Calculations on a strontium self-interstitial in ordered Ba₀.₇₅Sr₀.₂₅O in Cmmm with HSE06 (remark: further charges may be stable) yield an E(2+/1+) - E_VBM of 3.40 eV, an E_CBM - E(2+/1+) of 0.00 eV, an E(1+/0) - E_VBM of 3.40 eV and a donor ionization energy (1+/0) of 0.00 eV. Calculations on a dilute boron dopant on a germanium site in GeZr₃ in P4₂/n with r²SCAN (remark: with a chemical potential of -2.42 eV for the replaced atom) yield an impurity solution energy relative to its pure element of -0.78 eV.